PBE0-D3(BJ)//ωB97X-D3(BJ) predicts that the gas-phase dissociative ionization e⁻ + Bi(SiH3)2 → Bi(SiH3) + SiH3⁺ + 2 e⁻ (remark: not checked against measurements) has a thermochemical threshold at 0 K of 10.23 eV. PBEsol + Boltzmann transport gives LuPdIn in No. 189 (remark: the same calculation in r2SCAN missed its lab check) an a-axis electron mean free path at 295 K, ρλ/ρ_ph of 3.82 nm, a c-axis electron mean free path at 295 K, ρλ/ρ_ph of 3.71 nm, a current-weighted electron mean free path along the a axis at 295 K of 4.92 nm and a c-axis electron mean free path at 295 K (current-weighted average) of 4.38 nm. HSE06-D3(BJ)//r²SCAN+rVV10 predicts that the reaction C2H2(g) → C2H2* (addition to dangling bonds; one C atom bonds to the bare site) at a bare Si atom on otherwise H-saturated 4H-SiC(0001) (H* on an Si next to the site, 0.98 nm² cell) (remark: not checked against measurements) has a precursor-state adsorption energy before reaction (negative = bound) of -0.21 eV and an energy change on going from the separated reactants to the product of -1.44 eV. PBE0-D3(BJ)//ωB97X-D3(BJ) gives the gas-phase dissociative ionization e⁻ + BCl3(NMe3) → BCl3⁺ + NMe3 + 2 e⁻ (remark: not checked against measurements) a thermochemical threshold at 0 K of 12.53 eV. harmonic transition-state theory on optB88-vdW//rev-vdW-DF2 gives the reaction Si(CH3)3(N(C(CH3)(NCH3))(CH3))* → Si(CH3)2(N(C(CH3)(NCH3))(CH3))* + CH3* on Ir(111) (remark: the same calculation in rev-vdW-DF2 missed its lab check on barriers) a log10(k_f/s⁻¹) at 200 °C of 4.2, a log10(k_f/s⁻¹) at 300 °C of 5.5, a log10(k_f/s⁻¹) at 400 °C of 6.5, a log10 of the backward rate constant in site⁻¹ s⁻¹ at 300 °C and unit coverages of -5.3 and a log10 of the reactive sticking coefficient at 300 °C of -0.3. r²SCAN ΔSCF on r²SCAN+rVV10 geometries predicts that a C atom (bonded to 3 H and C; 4.0 Å above the adsorbate-free surface's top heavy atom) of intact adsorbed Si(OEt)4 on clean RuAl(110) (at a coverage of 1.00/nm²) (remark: not checked against measurements; at best metastable, as a reacted form is lower; the hole is probably overscreened in this small cell; a charge-transfer final state, so the main line may lie higher) has a core-level C 1s binding-energy shift (relative to C bonded to 3 H and C in gaseous Si(OEt)4, after adding the adsorbate-free surface's work function) of -0.64 eV and a final-state (screening) part of the C 1s shift (relative to C bonded to 3 H and C in gaseous Si(OEt)4, after adding the adsorbate-free surface's work function) of -1.60 eV. r²SCAN+rVV10 gives perovskite SrTiO3 ((111) film at +0.5% biaxial strain, space group Cc) (remark: not checked against measurements; its symmetry isn't settled) a proportion of the valence band edge derived from oxygen states of 0.98, a Ti character of the CBM of 0.92 and an O character of the CBM of 0.05. scalar-relativistic MP2 predicts that an isolated pair of neutral Nb atoms (lowest electronic state found, relative to the separate atoms) (remark: not checked against measurements; far from CCSD(T), as second order isn't enough) has an energy relative to the separated atoms at R = 1.4 Å of 16.23 eV, an energy relative to the separated atoms at R = 1.5 Å of 5.164 eV, an energy relative to the separated atoms at R = 1.6 Å of -1.645 eV, an energy relative to the separated atoms at R = 1.8 Å of -7.647 eV and an energy relative to the separated atoms at R = 2 Å of -10.12 eV. PBEsol ΔSCF on r²SCAN+rVV10 geometries gives an N atom (in C6H16HfN2; bonded to 2 C and Hf; one of 2 alike) of the adsorbed product of the step O-H* + O-Hf(NEtMe)3* → (O)2Hf(NEtMe)2* + HNEtMe (earlier: Hf(NEtMe)4 binds at O-H and loses NEtMe as HNEtMe) on amorphous SiO2 with a surface OH density of 4.1 nm⁻² (at a coverage of 0.69/nm²) (remark: not checked against measurements; one small patch, and a learned potential made the glass; the surface is metastable, as it has a lower form; the product may have lower forms) a N 1s BE shift with respect to N attached to 2 C and one Hf in gas-phase tetrakis(ethylmethylamino)hafnium of 0.45 eV. CCSD(T)//PBE0-D3(BJ) predicts that the gas-phase reaction GaH2(NiPr2) → GaH3 + iPrN=CMe2 (remark: not checked against measurements) has a ΔH_rxn at 298 K of 124.4 kJ mol⁻¹. PW6B95-D3(BJ)//ωB97X-D3(BJ) predicts that the gas-phase abstraction Ir(EtCp)(chd) + CH3 → Ir(cyclo[C(CHCH3)CHCHCHCH])(chd) + CH4 (chd: 1,3-cyclohexadiene) (remark: the same calculation in ωB97M-V missed its lab check on transition metals' reaction enthalpies) has a Δ_rH(298 K) of -71.9 kJ mol⁻¹. rev-vdW-DF2 predicts that RhCl(PF3)2 adsorbed on Si-terminated MnP-type RhSi(011) (axes b < a < c) has a closest Rh(ads)–Si(surf) contact of 2.27 Å, a shortest Rh-Rh bond length at the adsorbate/surface interface of 2.80 Å, a closest Cl(ads)–Si(surf) contact of 2.20 Å, a Rh–Cl bond length in the adsorbate of 2.64 Å, a longest rhodium-phosphorus bond length in the adsorbate of 2.21 Å and a F–P bond length in the adsorbate of 1.58 Å.